Simulation summary

Within HSE06 (partly with r2SCAN force constants) + T-matrix, Ru_C in 4H-silicon carbide [P63mc] (4H phase, carbon k position, uncharged) (remark: not checked against measurements; from a small supercell, whose images affect the defect strongly; rough, as it relaxed to another structure than r2SCAN's; that move may be an artifact of one k-point) is found to have a resonance frequency for phonon scattering of 3.4 THz.